DFT results

## K₂PdO₂ in Cmc2₁, neutral Li interstitial, pure-element reservoirs, 30-atom supercell
DFT-PBEsol results
remark: doubtful
defect formation energy: 1.20 eV

## (110)-oriented Mg₂Au₃Bi surface in P4/mmm, 7.1 Å thick layer
HSE12s results
remark: doubtful: it includes the strain energy of another functional's geometry
surface energy per unit area: 0.63 J/m^2

## Zr₃Au₂Al in I4₁/amd, neutral Zr antisite on the Al site, 48 atoms per supercell
hybrid DFT (HSE06) results
theoretical electronic gap between occupied and empty levels: 0.000 eV

## AgAl3 in P4/nmm, (100) surface, 7.2 Å film
hybrid DFT (HSE06) results
WF: 4.03 eV

## (100)-oriented Rh₃Al surface in I4/mmm, 7.6 Å thick layer
optB86b-vdW results
WF: 5.02 eV

## Pt3Cu4 in C2/m, (100) surface, 10.4 Å film
DFT (r2SCAN) results
average nearest-neighbor distance: 2.554 angstrom
slab thickness d between the centres of the outermost atoms: 9.463 angstrom
minimum interatomic distance: 2.526 angstrom

## V3Ag2SbS6 in P-62m, neutral V vacancy, 36-atom cell, from the pure elements
MS0 results
remark: doubtful: it includes the strain energy of another functional's geometry
defect formation energy: 4.68 eV

## TaW5Mo2 in Pbam, neutral W vacancy (site 3 of 3), 32-atom cell
r²SCAN+SOC results
density of states within about 0.4 eV of the Fermi energy: 0.470 states/eV per atom

## (101̄1)-oriented Zn₂InSb₂ surface in P3̄m1, 13.4 Å thick layer
DFT (r2SCAN) results
surface energy per unit area: 0.33 J/m^2

## RbScTe2 in R-3m, (11-20) surface, 6.4 Å film
DFT (r2SCAN) results
electron affinity χ: 3.13 eV

## Pb3CdSSe3 in Imm2, sheet, 2 layers
r²SCAN+rVV10 results
remark: doubtful
electron affinity χ: 3.60 eV

## TiNi₂Al in P6₃/mmc, neutral Ni antisite on the Ti site, pure-element reservoirs, 32-atom supercell
MACE-MPA-0 (machine-learned potential) results
defect formation energy: 1.65 eV

## Mg₂HgZn₃Te₆ in P3m1, neutral Zn antisite on the Mg site (site 2 of 2), 36 atoms per supercell
hybrid DFT (HSE06) results
mean outward displacement of first-shell atoms from the defect site: -0.099 angstrom
maximum host-atom displacement Δr_max: 0.111 angstrom

## Pb₄SnSe₄Te in Cm, neutral Sn antisite on the Se site (site 2 of 4), pure-element reservoirs, 30-atom supercell
DFT (r2SCAN) results
defect formation energy: 3.00 eV

## BiAsSe₃ in R3m, freestanding sheet, 1 layer thick
vdW-DF-C09 results
theoretical band-gap energy: 0.83 eV

## (010)-oriented Ca₂CdSb₂ surface in Pnma, 4.6 Å thick layer
HISS+SOC results
ionisation energy: 4.43 eV